Pd5Cu2Ag5 in C2/m by r²SCAN → N_4d(EF) of Pd in states/(eV·Pd atom) 0.34, N_3d(EF) of Cu in states/(eV·Cu atom) 0.13, N_4d(EF) of Ag in states/(eV·Ag atom) 0.052